Computed values

compound	space group	system	theory	remark	result
beta-gallium oxide	-	defect pair of substitutional aluminum on the gallium site and an oxygen vacancy, 3 Ga around the O site (mean 1.91 Å) and 6 O around the Ga site (mean 2.00 Å), M = 0 μ_B for charge +2, 1 μ_B for charge +1, charge +2 in its metastable form	r²SCAN	one charge is never the lowest (negative U); the pair isn't bound at some charges; one vibration describes it poorly; the host also self-traps holes; from an extrapolated curve; such barriers missed their lab check, and real ones can be far lower	nonradiative hole capture barrier in the Marcus approximation, charge state +1 before capture 0.01 eV
hydroxylated m-HfO₂(1̄11) slab with 2.3 singly coordinated and 2.3 bridge-bonded OH groups per nm² of surface	-	Ta atom (bonded to 5 F, and to 2 O of the surface) of intact adsorbed TaF5, surface coverage 0.76 nm⁻²	HSE06 ΔSCF on r2SCAN+rVV10 geometries	not checked against measurements; partly dissociated, with a bond stretched by over 18%; a bond of the surface opens; less sure for a transition metal in a compound	ΔBE(Ta 4f7/2) vs. gas-phase TaF₅ (reference Ta bonded to 5 F) -3.18 eV
product complex of the gas-phase ligand exchange Hf(N(CH3)2)4 + Si2H6 → HfH(N(CH3)2)3 + CH3N(CH3)SiH2SiH3	-	S = 0	ωB97X-D3(BJ)	-	distance between the Hf and N atoms whose bond is broken in the reaction 2.34 Å; Mayer bond order of the Hf–N bond broken in the reaction 0.38; distance between the Si and H atoms whose bond is broken in the reaction 1.86 Å; Mayer bond order of the Si–H bond broken in the reaction 0.29; Hf–H separation for the bond created by the reaction 1.99 Å; bond order (Mayer) of the Hf–H bond formed on going from reactants to products 0.53
In-Zn-O in the amorphous phase (In:Zn at. ratio 1:5)	-	Zn atom (bonded to 4 O; 3.14 Å from the defect) at an O vacancy holding two H (charge +2; as one H on metal and a hydroxyl; the missing O was bonded to 4 Zn; nearest metals Zn at 1.9 Å, Zn at 2.0 Å, Zn at 2.2 Å, Zn at 2.4 Å and Zn at 2.7 Å)	r²SCAN	not checked against measurements; a learned potential made the glass; without the cell's charged background, about 0.2 eV higher per unit of positive charge; with the core hole its sign may differ	ΔEB(Zn 1s, initial state) with respect to the pristine-film Zn average 0.00 eV; initial-state contribution to the Zn 1s binding energy shift, referenced to the same atom with no defect present -0.08 eV
wet-etch step in which F⁻ cleaves the Si-O bond of Si(CH₂NH₂)(OH)₂-OSiH₃, a cluster representing a low-κ film or a silane monolayer, in aqueous solution	-	explicit solvation by 3 further H2O, 1 mol dm⁻³ etchant, associative mechanism as an alternative to the lowest route found	PBE0-D3(BJ)/SMD//B3LYP-D4	this method missed its lab check	activation free energy at 25 °C (largest rise from the reactants or any earlier minimum) 58.7 kJ/mol
α-cristobalite SiO2(101) with 4.9 single silanols per nm²	-	gain peak (mostly the symmetric C-H stretch of CH3 bonded to C) in the infrared difference spectrum (after less before, reacting groups only, field normal to the surface, 20 cm-1 line width) of the step O-SiMe3* + [AlMe2(OiPr)]2 → O-Al2Me3(OiPr)2* + SiMe4 (earlier: SiMe3(NMe2) binds at O-H and loses NMe2 as HNMe2), 1.6 nm² cell	r2SCAN+rVV10	not checked against measurements; the product may have lower forms	infrared intensity per cell of a single line as high as the gain peak 16 km/mol
cyclo[CH(SiI)CHCHCHCH] adsorbed on Si-terminated C49-TiSi2(021) (axes a < c < b)	-	-	optB88-vdW//rev-vdW-DF2	the same calculation in rev-vdW-DF2 missed its lab check; some starts fell apart, so it may be short-lived	ΔE_form (ref. HI(g), SiH₄(g), CH₄(g), H₂(g)) 3.75 eV
atomic C adsorbed on Al-terminated γ-TiAl(110) precovered with 13.9 N per nm²	-	1.37 nm² cell	r2SCAN+rVV10//rev-vdW-DF2	the same calculation in rev-vdW-DF2 missed its lab check on clean surfaces; the surface itself rearranges; the layer rearranges into a higher form than its reference, and a lower one may exist; the layer has a lower arrangement that the search missed; may include a further rebuilding of the surface; the slab's lower magnetic state isn't used	E_f (vs. CH₄(g), H₂(g)) 0.99 eV; change in E_ads with respect to the pristine surface (positive = less strongly bound) -0.35 eV
isolated W adatom on Mo(110) whose top layer contains Ag at a fraction of 1/4	-	-	RPBE	not checked against measurements; the adatom is metastable, as it's lower once it enters or rearranges the surface; the added element's arrangement is assumed	hopping barrier along the easiest diffusion direction 1.445 eV; Ea for exchange with a surface atom 1.410 eV
free-standing (101) slab of tetragonal (P42/nmc) Hf₀.₅Zr₀.₅O₂ with 6 cation layers	-	indexed on a 3.6 × 3.6 × 5.2 Å cell, Hf and Zr in alternate planes, bare, doped with 1 Ce for Hf per 45 Å² cell, dopants in the second cation layer	r2SCAN on r2SCAN+rVV10 geometries	the same calculation in r2SCAN+rVV10 missed its lab check	E_seg(Ce) vs. slab center, negative means segregation is favored 0.039 eV per Ce
α-PbO₂ form of TiO₂ co-doped on the Ti sublattice with 1 Sc and 1 Sb per 16 formula units	-	lowest in energy of the arrangements tried, cell shape and volume relaxed	GGA-PBEsol	the same calculation in r2SCAN+rVV10 missed its lab check; these methods wrongly put other TiO2 phases below rutile; the α-PbO2-type cell's phonons weren't tested	total energy referenced to the rutile polymorph -22.7 meV per formula unit
clean (1̄11)-oriented monoclinic ZrO₂ surface	-	surface Zr atom (bonded to 6 O, and to Cl of the adsorbate; 1.1 Å below the adsorbate-free surface's top heavy atom; one of 2 alike) beside intact adsorbed TaCl5, surface coverage 0.75 nm⁻²	HSE06 ΔSCF on r2SCAN+rVV10 geometries	its lab check passed, but had no case like this; less sure for a transition metal in a compound	Zr 3d5/2 chemical shift referenced to the substrate's own Zr 3d5/2 line 0.10 eV
near-interfacial V_Si center in a SiO₂-on-Si(111) stack	-	4.9 Å into Si from interface 1, 4-fold Si-coordinated site	TASK	one site in one model; a nearby site is lower; a lower state of another sort isn't counted; the defect moves or rebonds away from this site; the same calculation in HSE06 missed its lab check	defect level (-1/-2) above EV of silicon 1.00 eV
zincblende gallium arsenide	F4̄3m	defect pair of substitutional beryllium on the gallium site and gallium on the arsenic site, charge +1, atom: As with 1 Be at 2.22 Å and 3 Ga at 2.47 to 2.52 Å, 2.2 Å from the defect	HSE06 ΔSCF on r2SCAN geometries	such values missed their lab check; the ground state's spin is unsure; one k-point can split like atoms by about 0.3 eV	As 3d binding energy shift with respect to the pristine bulk 0.13 eV
rhombohedral lanthanum aluminate	-	interstitial germanium, minimum-energy geometry along the jump path	r²SCAN	rough, as the host's stress is far from linear; a rival form or path lies close; not checked against measurements	minimum principal component of the elastic dipole tensor, charge state +4, Fermi level at the valence band maximum (positive for expansion) 18.6 eV; middle principal elastic dipole moment at charge +4, Fermi level at VBM (sign convention: positive expands the crystal) 20.1 eV; largest principal value of the elastic dipole tensor in charge state +4 with the Fermi level at the VBM (positive for lattice expansion) 43.0 eV
reaction Al(N(CH3)2)I* → Al(N(CH3)2)* + I* on Al/Cu-terminated η2-CuAl(001) (axes b < c < a)	-	-	rev-vdW-DF2	this method puts whole depositions too far uphill	reaction energy with each species adsorbed separately 0.10 eV
bare Ni(111)	-	ordered monolayer of the amine C18H39N (R-NH2 → RNH2*, R = octadecyl), 4.81 molecules per nm², 1 per cell	optB88-vdW on rev-vdW-DF2 geometries	this kind of calculation missed its lab check; such changes were mostly too negative; noisy by about 0.05 eV	coating-induced work function change -3.10 eV
clean Ag(111)	-	ordered monolayer of the carboxylic acid C12H22O2 (R-COOH → RCOO* + ½ H2, R = undec-10-enyl), molecules packed at 3.97 per nm², 2 to a cell	BEEF-vdW on rev-vdW-DF2 geometries	this kind of calculation missed its lab check; such changes were mostly too negative	coating-induced work function change 0.37 eV
aqueous cleavage of the Si-H bond of Si(OH)-H on an edge of a ten-atom cage cut from silicon and capped with H, as on a (100) face (a cluster model of silicon) by F⁻ with NH4⁺	-	1 M pre-complexed etchant, +3 explicit H2O, associative route	ωB97M-V/C-PCM//B3LYP-D4	this method missed its lab check; the vibrations don't confirm a saddle	free energy of the Si–F bond-forming transition state TS1 relative to the isolated reactants at 25 °C 44.8 kJ/mol
amorphous oxide with a metal composition of In:Ga:Zn = 5:1:6	-	O atom (bonded to 4 Zn at 1.90 to 2.07 Å), pristine, quenched model 6	HSE06 on r2SCAN geometries	such values missed their lab check; a learned potential made the glass	NQCC C_Q for ¹⁷O -2.18 MHz
NH₂NH adsorbed on the (111) surface of Rh precovered with 2.5 Me-amd per nm²	-	1.57 nm² cell, Me-amd: N,N'-dimethylacetamidinate	optB88-vdW//rev-vdW-DF2	the same calculation in rev-vdW-DF2 missed its lab check on clean surfaces; the clean surface's cell may differ in width	change in E_ads with respect to the pristine surface (positive = less strongly bound) 0.24 eV
OH adsorbed on GaN(0001) with 3/4 of the surface Ga atoms capped by H	-	coverage 0.95 per nm², reacted: OH2 (with H from the surface, on Ga)	rev-vdW-DF2//r2SCAN+rVV10	not checked against measurements; the slab has an unscreened polarization field; other products may be lower	E_ads for reactive adsorption from the gas phase (negative if exothermic) -3.09 eV
bare Pt(111)	-	ordered monolayer of the alkyne C8H6 (R-C≡CH → RCC* + ½ H2, R = phenyl), 4.28 molecules per nm², 2 per cell	rev-vdW-DF2	this kind of calculation missed its lab check	coating thickness t (highest atom of the surface before coating to highest atom of the monolayer, H ignored) 5.9 Å
4H-SiC (P63mc) with Mg on 1.56% of the C sites (7.6×10²⁰ cm⁻³)	-	periodic array of neutral dopants, site beside 4 Si (hexagonal), at the undoped r2SCAN lattice, site symmetry m, no spin-orbit coupling	HSE06 on r2SCAN geometries	not checked against measurements; another form is close in energy, and other methods may prefer it	projection of the CBM state onto Mg 1.0 %; spin splitting at the bottom of the conduction band (E_minority − E_majority) 0.052 eV